r²SCAN+D3(BJ)-ATM gives double perovskite Ca2OsInO6 (remark: not the ground state) a calculated max. energy gap near E_F of 0.889 eV and a calculated energy separation between the highest filled and lowest empty states of 0.889 eV.